Simulation summary

We ran PBEsol on ordered Na0.25Li0.75O in Cm (remark: doubtful: the cell and its end members may not have kept one structure) and found that its excess enthalpy over a mechanical mixture of C2/m LiO and C2/m NaO is 62.34 meV per atom.

When MgZrRh in P4/nmm is calculated with r2SCAN, the ΔEf is -0.56 eV/atom.

When the (101) surface of Sc4Co in I4/m (5.9 Å film) is calculated with PET-OMat-S (machine-learned potential), the E_surf is 0.91 J m-2.

When the (100) face of IrIn in C2/m (12.0 Å thick film) is calculated with HSE06, the calculated band-gap energy is 0.00 eV.